formula  symmetry  system  theory  remark  result
CrB-type HfAl  -  partner: sapphire(0001), face: (0 0 1)  r²SCAN+rVV10  -  work of adhesion to sapphire(0001) by r2SCAN+rVV10 1.60 J/m²; wetting ratio with sapphire(0001) by r2SCAN+rVV10 0.38; energy of the interface with sapphire(0001) by r2SCAN+rVV10 2.64 J/m²
Y3Ga2Te2  P-6m2, #187  -  r²SCAN+rVV10  the crystal is unstable  energy given off on taking up solid Mg 0.05 eV per Mg atom
SiGe(001) covered by Bi  -  -  r²SCAN with HSE06 band edges  -  electron barrier 0.571 eV; hole barrier 0.463 eV
RbF(100) grown on Si3Ge(110) [diamond structure (100)]  -  -  r²SCAN+rVV10 with HSE06 band edges  -  valence offset (film less substrate) -6.10 eV; conduction offset (film less substrate) 0.819 eV